Calculated properties

formula; space group; system; method; remark; result; measured
BaCo2F6; P-31m; (11-20) facet, 8.0 Å film; r2SCAN+rVV10; doubtful: it includes the strain energy of another functional's geometry; γ_surf 0.7 J m⁻²; -
Fe3AuO; Cmcm; N substitutional on O (N(O)), 1 in 6; r2SCAN meta-GGA; -; "average DOS within approximately ±0.4 eV of the Fermi level 0.480 states/eV per atom; DOS spin polarization near E_F -54.67 %; total spin magnetic moment of the cell 57.63 μ_B; largest atomic spin magnetic moment 3.229 μ_B"; -
SrNi3Al2; P6/mmm; In substitutional on Al (In(Al)), 1 in 12; HSE06 hybrid DFT; -; average DOS within approximately ±0.4 eV of the Fermi level 0.282 states/eV per atom; -
Pt8Te; I4/mmm; (001) surface, 4.0 Å film; r2SCAN meta-GGA; -; work function φ 5.4 eV; -
Ti4SbN2S; P-6m2; neutral Sb vacancy, 32-atom cell, from the pure elements; PET-OMat-S (machine-learned potential); -; E_f 1.0 eV; -
GdS2; P2_1/c; (001) facet, 15.5 Å film; r2SCAN meta-GGA; -; γ_surf 0.8 J m⁻²; -
Rh4PtGa5; P4/mmm; (101) facet, 8.6 Å film; HSEsol; -; average DOS within approximately ±0.2 eV of the Fermi level 0.269 states/eV per atom; -
AlSiP3; Pnma; (001) surface, 6.1 Å film; SOGGA; -; theoretical bandgap 1.1 eV; -
VW2Si6; Immm; (010) facet, 15.6 Å film; GGA-PBEsol; -; γ_surf 2.7 J m⁻²; -
TiV5Sn2; P-4m2; Al substituting for Sn, 1 in 8; SG4; -; substitutional energy 0.2 eV; -
TaCo2; Fd-3m; Li substituting for Ta, 1 in 8; HSE06 hybrid DFT; doubtful; total spin magnetic moment of the cell 35.04 μ_B; -
ilmenite-type LiNbO3; R-3; Se substitutional on O (Se(O)), 1 in 24; r2SCAN meta-GGA; -; "theoretical widest band gap in the vicinity of the Fermi level 2.857 eV; theoretical energy of the lowest unoccupied state relative to the highest occupied state 2.857 eV"; undoped LiNbO3 (R3c): band gap 4.0 eV (approximate value)
CaZnPb; P6_3mc; (11-20) facet, 11.8 Å film; r2SCAN+SOC; -; γ_surf 0.8 J m⁻²; -
Y2Ge3N4O3; P-42_1m; -; MACE-MPA-0 (machine-learned potential); -; "polycrystalline shear modulus in the Voigt-Reuss-Hill approximation 65.35 GPa; Young's modulus E in the Hill approximation 168.8 GPa; elastic constant C11 227.2 GPa; elastic constant C12 114.6 GPa; elastic constant C13 76.73 GPa; elastic constant C33 229.0 GPa"; -
ordered Sc0.2In0.8N; Cm; (010) facet, 7.0 Å film; GGA-PBEsol; -; IP 4.9 eV; -
Ca2Ag3AuGe2S4Se4; P2; -; r2SCAN meta-GGA; -; effective mass of electrons 0.38 mₑ; -
Sc3AgIn2; P4/mmm; -; HSE06 hybrid DFT; doubtful: it includes the strain energy of another functional's geometry; formation energy per atom -0.4 eV per atom; -
V5Ga3; I-4m2; (100) surface, 9.1 Å film; GGA-PBEsol; -; theoretical bandgap 0.0 eV; -
Zr2PdAl2; P4/mbm; -; GGA-PBEsol; -; wavenumber of the lowest-lying optical phonon at the Brillouin zone centre (negative if imaginary) 56.53 1/cm; -
AgNO3; P2_12_12; (001) facet, 10.2 Å film; r2SCAN+SOC; -; theoretical bandgap 2.6 eV; -
SrMn2Sb2; P-3m1; Ge substitutional on Sb (Ge(Sb)), 1 in 12; TM; doubtful; "total spin magnetic moment of the cell 0.111 μ_B; largest atomic spin magnetic moment 4.032 μ_B"; -
CoPdO3; R-3; neutral Co-on-Pd antisite, 40-atom cell; GGA-PBEsol; -; "average DOS within approximately ±0.4 eV of the Fermi level 0.681 states/eV per atom; DOS spin polarization near E_F -7.84 %; total spin magnetic moment of the cell 2.549 μ_B; largest atomic spin magnetic moment 2.217 μ_B"; -
Ba2Sr7; -; film, in (10-11) orientation,, about 10 Å thick ({811} on the underlying cubic axes), with Eu for the outermost Sr; HSE06 hybrid DFT; -; largest atomic spin magnetic moment 7.258 μ_B; -
BaLaTi2O5; P4/mmm; neutral La interstitial (La(i)), 36-atom cell; r2SCAN+SOC; -; average DOS within approximately ±0.4 eV of the Fermi level 0.368 states/eV per atom; -